Computed values

Sm(IO3)3 in P21/c, interstitial O by r2SCAN with HSE06 band edges (remark: further charges may be stable) -> FWHM at 300 K of the luminescence from hole capture by a centre of charge -2 0.58 eV
La₂Sb₀.₂₅Bi₀.₇₅ in I4/mmm, #139, disordered solid solution by r2SCAN+rVV10 -> mixing enthalpy ΔH_mix 0.3 meV/atom, mixing enthalpy interaction parameter 0.004 eV per shared site, total spin moment per atom 0.31 μB per atom, crystal density 7.67 g cm⁻³, relative excess volume V^E/V_Vegard 0.2 %
hexagonal EuAuAs(10-10) slab in P6₃/mmc, #194, AuAs termination above 2 Eu by DFT-r2SCAN -> site-projected magnetic moment of the outermost Eu atoms 6.77 μ_B
monoclinic La₂Cu₂O₅(0 0 1) slab in C2/c, #15, Cu termination above CuO₂ by DFT-r2SCAN -> specific surface energy 1.0 J/m^2
BeSeO3·H2O in P212121, C on O's site, site 4a at 0.21 0.83 0.88 by r2SCAN with HSE06 band edges -> N_unpaired (q = -2) 0.00
beta-Li₃PO₄, neutral vacancy on the O sublattice (V_{O}), site 2a at 0 0.82 0.83, O-rich by DFT-r2SCAN -> energy of formation 5.4 eV
rhombohedral RbPt₂S₃ in R-3m, #166, O incorporated on the S sublattice (O_{S}) by DFT-HSE06 (remark: further charges may be stable) -> acceptor ionization energy (0/-) 2.16 eV, (0/-) defect level below the bottom of the conduction band 0.01 eV
monoclinic CaH₂P₂O₇ in C2/c, #15, vacancy on the O sublattice (V_{O}), site 8f at 0.09 0.24 0.6, in the growth that favours it most by r2SCAN with HSE06 band edges (remark: further charges may be stable) -> ΔH_f (E_F = E_VBM + E_g/2) 2.42 eV